| Formula | Space group | System | Method | Remark | Core-level Y 3d binding-energy shift (relative to Y on Sn's site at charge +1) [eV] |
|---|---|---|---|---|---|
| alpha-SnO | P4/nmm | Y on Sn's site next to Y on Sn's site, charge 0, atom: Y with 5 O at 2.17 to 2.28 Å, part of the defect | HSE06 ΔSCF on r2SCAN geometries | such values missed their lab check, which had only other elements | -0.61 |